r2SCAN+rVV10 gives Ta2Ba3S8 (P2/m) a calculated smallest same-k valence-to-conduction gap with SOC of 1.08 eV.

r2SCAN predicts that Ca2Pd2Ag (Immm) has a λ_ep of 0.15, a share of the total EPC constant due to the three lowest-frequency phonon branches of 45 %, a superconducting T_c of 0.00 K, a superconducting critical temperature T_c (anisotropic calculation) of 0.00 K, a renormalized Sommerfeld coefficient γ_0(1 + λ_ep) of 4.0 mJ/(K² mol of formula units) and a D(E_F) including both spins of 0.30 per eV per atom.